DFT results

At the transition-state theory on PBEsol with r²SCAN+rVV10's prefactor level, a single Rh adatom at an A step (with a square microfacet) of Ag(111) (remark: the same calculation in r2SCAN+rVV10 missed its lab check on barriers; the adatom is metastable, as it's lower once it enters or rearranges the surface; the prefactor is assumed, and may be tenfold off; only a scale, as the barrier is under 3 kT) shows a rate constant k(250 °C) per path for descent of the step by the exchange mechanism of 1.5e+11 s⁻¹ and a rate constant k(400 °C) per path for descent of the step by the exchange mechanism of 2.5e+11 s⁻¹.